DFT results

Calculations on rhombohedral SrCa2P2O8 (R-3m, rhombohedral) (+3.6% uniaxial strain along [0001], other dimensions held) with r2SCAN yield a CBM effective mass of 1.61 mₑ. Calculations on monoclinic Ge4N4OS (Cm, monoclinic) with PBEsol yield a calculated band gap of 2.72 eV. Calculations on orthorhombic PtPd2Fe (Fmmm, orthorhombic) (spins alternating (100) planes) with r2SCAN yield a DOS within ~0.4 eV of EF of 0.715 states/eV per atom and a maximum local spin moment of 3.540 μ_B. With LDA, we obtain for Al5InSb6 (P31m) (-1% biaxial strain in the (0001) plane) a total energy per atom referenced to zero strain of 2.253 meV per atom and a mean biaxial stress (tension positive) of -1.230 GPa. With SevenNet-l3i5 (machine-learned potential), we obtain for tetragonal Ga5CoLu (P4/mmm, tetragonal) a cell volume per atom of 17.0 Å3/atom. Calculations on tetragonal AgTa (P4/nmm, tetragonal) with LAK yield a cell volume per atom of 18.9 Å3/atom. With PBE, we obtain for Ge2SeTe (R-3m) (remark: without LO-TO splitting) a maximum zone-center phonon frequency (no LO-TO splitting) of 165 cm⁻¹. Calculations on monoclinic NiFeO2 (C2/m, monoclinic) with SCAN (remark: doubtful: the average over energy may be far from the value at the Fermi level itself, and can even change the other way) yield a DOS within ~0.4 eV of EF of 0.455 states/eV per atom. With PBE, we obtain for tetragonal ZnAgZrC2 (I-4m2, tetragonal) (at 1.5 GPa) a DOS within ~0.2 eV of EF of 0.434 states/eV per atom. Calculations on tetragonal MoW3O12 (I4mm, tetragonal) (+0.5% biaxial strain in the (001) plane) with PBEsol yield a calculated minimum direct band gap of 0.339 eV. With PBE, we obtain for tetragonal VTa4C5 (I4/mmm, tetragonal) a DOS within ~0.2 eV of EF of 0.421 states/eV per atom. With PBE0, we obtain for Sn2SeTe (Amm2) (+3% biaxial strain in the (001) plane) a calculated band gap of 1.21 eV.